{"compound": "AlMn2Nb", "space_group": "#225", "system": "(001) biaxial strain, ε = +0.5%", "method": "SevenNet-0 (machine-learned potential)", "energy relative to the unstrained cell [meV/atom]": 0.709, "mean in-plane stress, positive in tension [GPa]": 1.700}
{"compound": "BaO2Zn", "space_group": "#152", "system": "(0001) biaxial strain, ε = +1.5%", "method": "PBE", "energy relative to the unstrained cell [meV/atom]": 2.984, "mean in-plane stress, positive in tension [GPa]": 1.907}
{"compound": "F2LuSe2Y", "space_group": "#166", "system": "(0001) biaxial strain, ε = -0.8%", "method": "MACE-MPA-0 (machine-learned potential)", "energy relative to the unstrained cell [meV/atom]": 1.343, "mean in-plane stress, positive in tension [GPa]": -1.270}
{"compound": "CoCuTe4", "space_group": "#14", "system": "(001) biaxial strain, ε∥ = +3%, ε⊥ = 0", "method": "PET-OMAD-S (machine-learned potential)", "energy relative to the unstrained cell [meV/atom]": 18.57, "mean in-plane stress, positive in tension [GPa]": 4.195}
{"compound": "Sb2SeTe2", "system": "2D sheet, -1.5% in-plane biaxial strain", "method": "PBEsol", "energy relative to the unstrained cell [meV/atom]": 4.084, "mean in-plane stress, positive in tension [N/m]": -1.321}
{"compound": "LaO6Pb2Ta", "space_group": "#12", "system": "(001) biaxial strain, ε = -1.5%", "method": "MACE-MPA-0 (machine-learned potential)", "energy relative to the unstrained cell [meV/atom]": 3.241, "mean in-plane stress, positive in tension [GPa]": -2.245}
{"compound": "Cl2Li5N", "space_group": "#166", "system": "under uniaxial strain of +1.5% in the [1-100] direction", "method": "r²SCAN", "energy relative to the unstrained cell [meV/atom]": 0.732, "uniaxial stress, positive in tension [GPa]": 1.132}
{"compound": "B2C6Cs", "space_group": "#38", "system": "+1.6% [010] uniaxial strain, lateral dimensions fixed", "method": "PET-OMat-S (machine-learned potential)", "energy relative to the unstrained cell [meV/atom]": 4.730, "uniaxial stress, positive in tension [GPa]": 5.946}
{"compound": "NbO5Ta", "space_group": "#10", "system": "(001) biaxial strain, ε = +0.75%", "method": "PBEsol", "energy relative to the unstrained cell [meV/atom]": 1.689, "mean in-plane stress, positive in tension [GPa]": 2.863}
{"compound": "O2Ti-II", "space_group": "#60", "system": "under uniaxial strain of -1.5% in the [001] direction", "method": "rigid-ion Morse (force field)", "energy relative to the unstrained cell [meV/atom]": 2.391, "uniaxial stress, positive in tension [GPa]": -4.917}
{"compound": "InGaS2", "system": "sheet, -0.5% uniaxial strain along a shortest lattice vector", "method": "PBE", "energy relative to the unstrained cell [meV/atom]": 0.197, "uniaxial stress, positive in tension [N/m]": -0.329}
{"compound": "ordered Sn0.4Ge0.3Si0.3", "space_group": "#44", "system": "under uniaxial strain of +0.75% in the [001] direction", "method": "PBE", "energy relative to the unstrained cell [meV/atom]": 0.298, "uniaxial stress, positive in tension [GPa]": 0.489}
{"compound": "NbMoO5", "space_group": "Amm2", "system": "+2% biaxial strain in the (010) plane, other dimensions held", "method": "PET-OMat-S (machine-learned potential)", "energy relative to the unstrained cell [meV/atom]": 14.37, "mean in-plane stress, positive in tension [GPa]": 7.799}
{"compound": "AlGa2In3Se6", "system": "2D sheet, +1.2% in-plane biaxial strain", "method": "PET-OMat-S (machine-learned potential)", "energy relative to the unstrained cell [meV/atom]": 2.136, "mean in-plane stress, positive in tension [N/m]": 0.817}
{"compound": "Si4Ti3V", "space_group": "#47", "system": "+2.4% [100] uniaxial strain, lateral dimensions fixed", "method": "PBEsol", "remark": "doubtful", "energy relative to the unstrained cell [meV/atom]": 5.709}
{"compound": "4H-Ge", "system": "(0001) biaxial strain, ε = +4.5%", "method": "GFN1-xTB (tight binding)", "energy relative to the unstrained cell [meV/atom]": 36.48, "mean in-plane stress, positive in tension [GPa]": 4.827}